DFT results

The etch step (*O)2SiF2 + H2O(g) → (*O)SiF2(OH) + *OH (H2O breaking the Si-O back bond; once the site has reacted with 1 HF) on (10-10) face of α-quartz SiO2 carrying 7.6 vicinal silanol groups per nm² (periodic slab with a lateral area of 1.31 nm²) was studied in r²SCAN+rVV10, where its ΔE_ZPE, adsorbed reactant to TS equals -0.10 eV, its zero-point energy correction to the TS energy with respect to the isolated reactants equals 0.00 eV, its ΔE_ZPE of adsorption into the pre-reaction state equals 0.11 eV and its ZPE correction to ΔE_rxn (product relative to separated reactants) equals 0.10 eV.